r2SCAN gives FeCoNiAl (F-43m) a net magnetization of 1.33 μB per atom.